Calculated properties

transition-state theory on r2SCAN+rVV10 gives the reaction O-H* + HfCp(NMe2)3 → O-Hf(C5H5)(NMe2)2* + HNMe2 (HfCp(NMe2)3 = (cyclopentadienyl)tris(dimethylamido)hafnium) at a full inhibitor layer of acetic acid (bound by AcOH + OH* → C2H3O2* + H2O; 3.4 per nm²), less one molecule per cell, on amorphous SiO2 with 4.1×10¹⁴ OH/cm² (10 Pa gas pressure, 1.45 nm² cell) (remark: not checked against measurements; from a constrained structure, not a true saddle; one patch of a glass that a learned potential made; the slab has a lower form; with estimated vibrations) a Arrhenius activation energy of the reaction from the adsorbed state (250 °C) of 0.57 eV, a log10 of the prefactor of the reaction from the adsorbed state in s⁻¹ (250 °C) of 10.2, a log10 of the rate constant of the reaction from the adsorbed state in s⁻¹ (250 °C) of 4.8, a log10 of the reverse rate constant in s⁻¹ (250 °C) of 1.2 and a log10 of the reaction probability per collision (250 °C) of -6.5.